A C atom (in a molecule with no bond to the surface; bonded to 3 H and Si; one of 3 alike) of intact adsorbed trimethyl(pyrrolidino)silane on Ru(0001) slab with H adatoms in threefold fcc sites at full monolayer coverage (adsorbed at a surface density of 0.99 × 10¹⁴ per cm²) was studied in r2SCAN on r2SCAN+rVV10 geometries (remark: the hole is probably overscreened in this small cell), where its Bader charge of C with the core hole (hole charge included) equals -1.42 e and its adsorbate's uptake of Bader electrons in response to core ionisation (overstates the charge transfer) equals 0.24.

Within r2SCAN on r2SCAN+rVV10 geometries, a C atom (bonded to H and 2 C, and to Rh of the surface; one of 3 alike) of intact adsorbed Pt(MeCp)Me3 on bare Rh(111) (coverage 1.01 per nm²) (remark: partly dissociated, with a bond stretched by over 18%) is found to have a net Bader charge of the carbon atom in the ground state of -0.07 e, a Bader charge of C with the core hole (hole charge included) of -1.14 e, an adsorbate's uptake of Bader electrons in response to core ionisation (overstates the charge transfer) of 0.92 and a difference between the highest and lowest initial-state C 1s shifts of like atoms of 0.26 eV.

A C atom (in C5H7O2; bonded to 3 H and C; one of 2 alike) of reacted acetylacetone (enol) (split into C5H7O2 (on Zr) and H (on O)) on OH-terminated m-ZrO2(001) (7.5 bridging OH nm⁻²) (adsorbed at a surface density of 0.93 × 10¹⁴ per cm²) was studied in r2SCAN on r2SCAN+rVV10 geometries (remark: other products may be lower), where its net Bader charge of the carbon atom in the ground state equals -0.08 e, its Bader charge of C with the core hole (hole charge included) equals -1.14 e, its adsorbate's uptake of Bader electrons in response to core ionisation (overstates the charge transfer) equals 0.10 and its difference between the highest and lowest initial-state C 1s shifts of like atoms equals 0.11 eV.

A C atom (bonded to 3 H and S) of intact adsorbed MeSO3H on bare W(110) slab (adsorbed at a surface density of 0.88 × 10¹⁴ per cm²) was studied in r2SCAN on r2SCAN+rVV10 geometries (remark: at best metastable, as a reacted form is lower), where its net Bader charge of the carbon atom in the ground state equals -0.23 e, its Bader charge of C with the core hole (hole charge included) equals -1.20 e and its adsorbate's uptake of Bader electrons in response to core ionisation (overstates the charge transfer) equals 0.41.

C at an interstitial site in NiSi in #62 (secondary low-lying site, C bonded to 4 Si and 2 Ni, Ni sublattice distorted off its ideal sites, 0.78 Å from the nearest unrelaxed Ni site) was studied in DFT-r2SCAN, where its QTAIM atomic charge q(C) equals -2.17 e and its Bader atomic volume of carbon equals 12.6 Å3.

Within r2SCAN on r2SCAN+rVV10 geometries, a C atom (bonded to H, N and C; C-N 1.35 Å, C-C 1.37 Å) of intact adsorbed pyridine on AlN(0001) with 3/4 ML of F (1 ML = one per top-layer Al atom) (adsorbed at a surface density of 1.00 × 10¹⁴ per cm²) (remark: the slab has an unscreened polarization field; a bond of the surface opens) is found to have a net Bader charge of the carbon atom in the ground state of 0.50 e, a Bader charge of C with the core hole (hole charge included) of -0.68 e and an adsorbate's uptake of Bader electrons in response to core ionisation (overstates the charge transfer) of 0.12.

A C atom (bonded to 3 H and C; one of 3 alike) of intact adsorbed (3-aminopropyl)triethoxysilane on bare Cu(111) slab (adsorbed at a surface density of 0.67 × 10¹⁴ per cm²) was studied in r2SCAN on r2SCAN+rVV10 geometries, where its net Bader charge of the carbon atom in the ground state equals 0.02 e, its Bader charge of C with the core hole (hole charge included) equals -1.12 e, its adsorbate's uptake of Bader electrons in response to core ionisation (overstates the charge transfer) equals 0.28 and its difference between the highest and lowest initial-state C 1s shifts of like atoms equals 0.11 eV.

A C atom (in C6H14NSi; bonded to H, N and 2 C; one of 2 alike) of reacted SiH3(NiPr2) (split into C6H14NSi (on Ta) and 3 × H (on Ta)) on bare Ta(110) (coverage 0.81 per nm²) was studied in r2SCAN on r2SCAN+rVV10 geometries (remark: other products may be lower; a charge-transfer final state, so the main line may lie higher), where its Bader charge of C with the core hole (hole charge included) equals -0.72 e and its adsorbate's uptake of Bader electrons in response to core ionisation (overstates the charge transfer) equals 0.62.

A C atom (bonded to O and Co, and to O of the surface) of intact adsorbed dicobalt hexacarbonyl tert-butylacetylene on bare (0001) surface of α-Al2O3 (adsorbed at a surface density of 0.73 × 10¹⁴ per cm²) was studied in r2SCAN on r2SCAN+rVV10 geometries (remark: a bond of the surface opens; less sure, as electrons probably drifted into a level that the hole pulls down), where its Bader charge of C with the core hole (hole charge included) equals 0.48 e and its adsorbate's uptake of Bader electrons in response to core ionisation (overstates the charge transfer) equals 0.71.

Within r2SCAN on r2SCAN+rVV10 geometries, a C atom (bonded to 3 H and O) of intact adsorbed MeOH on clean wurtzite ZnO(10-10) (adsorbed at a surface density of 0.75 × 10¹⁴ per cm²) is found to have a net Bader charge of the carbon atom in the ground state of 0.41 e, a Bader charge of C with the core hole (hole charge included) of -0.61 e and an adsorbate's uptake of Bader electrons in response to core ionisation (overstates the charge transfer) of 0.15.

Within r2SCAN on r2SCAN+rVV10 geometries, a C atom (bonded to 3 C, and to Ru of the surface) of intact adsorbed (2,4-dimethylpentadienyl)(ethylcyclopentadienyl)ruthenium on bare RuAl(110) surface (adsorbed at a surface density of 1.00 × 10¹⁴ per cm²) (remark: partly dissociated, with a bond stretched by over 18%) is found to have a net Bader charge of the carbon atom in the ground state of -0.09 e, a Bader charge of C with the core hole (hole charge included) of -1.20 e and an adsorbate's uptake of Bader electrons in response to core ionisation (overstates the charge transfer) of 0.90.

A C atom (bonded to H and 2 C; one of 5 alike) of intact adsorbed aniline on bare Cu2O(111) (coverage 0.81 per nm²) was studied in r2SCAN on r2SCAN+rVV10 geometries (remark: another termination may be more stable; the surface is metastable, as it has a lower form; includes a rearrangement of the slab), where its net Bader charge of the carbon atom in the ground state equals -0.01 e and its difference between the highest and lowest initial-state C 1s shifts of like atoms equals 0.18 eV.

Within r2SCAN on r2SCAN+rVV10 geometries, a C atom (bonded to H and 2 C; one of 4 alike) of intact adsorbed HfCp(NMe2)3 on clean β-Ga2O3(010) surface (adsorbed at a surface density of 0.73 × 10¹⁴ per cm²) (remark: the surface is metastable, as it has a lower form; partly dissociated, with a bond stretched by over 18%; a bond of the surface opens) is found to have a net Bader charge of the carbon atom in the ground state of -0.01 e, a Bader charge of C with the core hole (hole charge included) of -1.24 e, an adsorbate's uptake of Bader electrons in response to core ionisation (overstates the charge transfer) of 0.21 and a difference between the highest and lowest initial-state C 1s shifts of like atoms of 0.23 eV.

A C atom (in C5HF6O2; bonded to 3 F and C; C-F 1.34 to 1.35 Å, C-C 1.51 Å) of reacted hexafluoroacetylacetone (enol) (split into C5HF6O2 (on Hf and O) and H (on O)) on pristine (001) facet of m-HfO2 (adsorbed at a surface density of 0.95 × 10¹⁴ per cm²) was studied in r2SCAN on r2SCAN+rVV10 geometries (remark: the surface is metastable, as it has a lower form; other products may be lower), where its net Bader charge of the carbon atom in the ground state equals 1.84 e, its Bader charge of C with the core hole (hole charge included) equals 0.85 e and its adsorbate's uptake of Bader electrons in response to core ionisation (overstates the charge transfer) equals 0.17.

A C atom (bonded to H, 2 C and Ir, and to Ir of the surface) of intact adsorbed (1,5-cyclooctadiene)(ethylcyclopentadienyl)iridium on Ir(111) surface with a 1/4 ML (2×2) oxygen overlayer in fcc hollow sites (adsorbed at a surface density of 0.98 × 10¹⁴ per cm²) was studied in r2SCAN on r2SCAN+rVV10 geometries, where its net Bader charge of the carbon atom in the ground state equals -0.20 e, its Bader charge of C with the core hole (hole charge included) equals -1.07 e and its adsorbate's uptake of Bader electrons in response to core ionisation (overstates the charge transfer) equals 0.63.

Within r2SCAN on r2SCAN+rVV10 geometries, a C atom (in C6H18N3Ta; bonded to 3 H and N; one of 6 alike) of the adsorbed product of the step O-H* + O-Ta(NMe2)4* → (O)2Ta(NMe2)3* + HNMe2 (earlier: Ta(NMe2)5 binds at O-H and loses NMe2 as HNMe2) on hydroxylated hexagonal La2O3(0001), with 10.0 OH per nm² (coverage 0.83 per nm²) (remark: one of several forms of this termination; the surface is metastable, as it has a lower form; the product may have lower forms; a little less sure, as it converged slowly) is found to have a Bader charge of C with the core hole (hole charge included) of -0.75 e and an adsorbate's uptake of Bader electrons in response to core ionisation (overstates the charge transfer) of 0.17.